Calculated properties

orthorhombic Cu2 La1 Zn2 (No. 69) | PET-OMat-S (machine-learned potential) | volume: 19 Å³/atom
LiTaS3 (R3c) | DFT-r2SCAN | volume: 19 Å³/atom